{"formula": "Ba2Cu2TeSeF2", "sg": "P4mm", "xc": "r²SCAN with spin–orbit coupling", "valence-band spin splitting [meV]": 0.00, "α (VB spin splitting) [eV Å]": 0.05, "CB spin splitting [meV]": 0.00}